| Crystal | Case | Functional | Remark | ²⁷Al quadrupolar coupling constant [MHz] | EFG asymmetry parameter η |
|---|---|---|---|---|---|
| wurtzite AlN | $\mathrm{Ge_{Al}}$–$\mathrm{Li_{Al}}$, charge +1, spin 1, about C1 symmetry, nucleus: Al with 4 N at 1.86 to 1.89 Å, 1.89 Å from the atom with the most spin | HSE06 | the ground state is unsure; the sign means little, as η is near 1 | 4.05 | 0.95 |